DFT results

bare monoclinic HfO2(001), surface Hf atom (bonded to 6 O, and to Cl of the adsorbate; 1.2 Å below the adsorbate-free surface's top heavy atom) beside reacted SiCl4 (split into Cl3Si (on Hf and O) and Cl (on Hf)), coverage 0.95 per nm²; r²SCAN on r²SCAN+rVV10 geometries (remark: the surface is metastable, as it has a lower form; includes a rearrangement of the slab; other products may be lower); Bader charge of Hf (ground state): 2.62 e; Bader charge of Hf (with the core hole, counting its charge): 2.75 e